DFT results

[LDA] (100) AuInAsCl surface (space group Pmn2₁), thickness t = 8.1 Å (remark: doubtful: it includes the strain energy of another functional's geometry): γ_surf = 0.37 J m-2
[MS2] (110) rock salt tin monotelluride surface (space group Fm3̄m), thickness t = 4.5 Å: γ_surf = 0.25 J m-2
[SevenNet-0 (machine-learned potential)] SrMn2As2 (space group P-3m1), (11-20) surface, 5.9 Å film (remark: not the ground state): γ_surf = 0.68 J m-2
[Stillinger-Weber (force field)] CdZnSSe (space group R3m), (11-20) surface, 12.0 Å film: γ_surf = 0.85 J m-2
[r2SCAN] (110) NaCl-type yttrium bismuthide surface, thickness t = 8.8 Å: γ_surf = 0.99 J m-2
[PET-OMat-S (machine-learned potential)] (100) RuCoSi₂ surface (space group P2₁), thickness t = 13.7 Å: γ_surf = 2.41 J m-2
[PBEsol] (100) PdNi₅ surface (space group C2/m), thickness t = 3.8 Å: γ_surf = 2.50 J m-2
[PBEsol] (112̄0) SrCaSTe surface (space group R3m), thickness t = 11.0 Å (remark: doubtful: it includes the strain energy of another functional's geometry): γ_surf = 0.71 J m-2